First-principles data

TiPtSi2 [Pmn21], (100) surface, 6.0 Å film by hybrid DFT (HSE06) → E_vac − EF 4.59 eV
Ti5Ru4Cu [P4/m], (110) slab, film thickness 14.4 Å by r2SCAN+SOC → E_vac − EF 3.80 eV
ScTeSe4 [C2/m], sheet, 3 ML by HSE12s+SOC (remark: doubtful: the cells may differ in a second way, such as a distortion that only some of them made, so their differences needn't come from the stated change) → E_vac − EF 6.09 eV
BaCaSn, (001) film, roughly 10 Å in thickness, outermost Ba sites occupied by Pd by HISS (remark: doubtful: this k-mesh is coarse for a metal) → E_vac − EF 3.34 eV
Mn2CoZn [P4mm], (110) slab, film thickness 6.0 Å by v2-sregTM → E_vac − EF 4.86 eV
Hf2Co2Zn [Immm], (100) surface, 8.0 Å film by hybrid DFT (HSE06) → E_vac − EF 4.30 eV
TiTaNb2C3 [R3m], (11-20) slab, film thickness 6.2 Å by r2SCAN+SOC → E_vac − EF 3.51 eV
Sc2SbSe [Pnma], (001) slab, film thickness 20.2 Å by optB88-vdW → E_vac − EF 2.56 eV
MoPd4 [R-3m], (10-11) slab, film thickness 9.5 Å by r2SCAN+D3(BJ)-ATM → E_vac − EF 4.68 eV
ordered W0.5Mo0.5Ru3 [P-3m1], (0001) slab, film thickness 8.6 Å by r2SCAN+SOC → E_vac − EF 4.74 eV
TiCoAl [Cmcm], (110) slab, film thickness 10.9 Å by DFT (LDA) → E_vac − EF 3.22 eV
SrPdAuSi2 [I-4m2], (100) slab, film thickness 4.3 Å by HISS (remark: doubtful) → E_vac − EF 3.77 eV
CaScB4 [P6/mmm], (11-20) slab, film thickness 6.3 Å by hybrid DFT (HSE06) → E_vac − EF 2.94 eV
Y4CTe2 [C2/m], (001) slab, film thickness 14.6 Å by r2SCAN+SOC → E_vac − EF 2.73 eV
PtNi2Al3 [P-3m1], (10-10) slab, film thickness 7.2 Å by DFT (PBEsol) → E_vac − EF 4.60 eV
AuCu2 [I4/mmm], (110) surface, 10.8 Å film by DFT (r2SCAN) → E_vac − EF 4.94 eV
TiTaW2 [F-43m], (110) slab, film thickness 4.5 Å by AM05 → E_vac − EF 4.04 eV
LaBr2, sheet by DFT (PBEsol) → E_vac − EF 4.04 eV
Ru2Al3 [I4/mmm], (110) surface, 6.5 Å film by DFT (r2SCAN) → E_vac − EF 4.59 eV
Nb4WSi3 [I4/mcm], (100) slab, film thickness 9.9 Å by DFT (PBEsol) → E_vac − EF 4.29 eV
Hf2ZrCo3 [P4/mmm], (110) surface, 8.8 Å film by HSE12s (remark: doubtful) → E_vac − EF 4.00 eV
SrZnGa2 [Cmcm], (010) slab, film thickness 10.6 Å by DFT (r2SCAN) → E_vac − EF 2.65 eV
NpAsS [P4/nmm], (100) slab, film thickness 5.7 Å by DFT (PBEsol) → E_vac − EF 3.99 eV
MgPt3 [Pm-3m], (111) slab, film thickness 4.5 Å by hybrid DFT (HSE06) → E_vac − EF 4.81 eV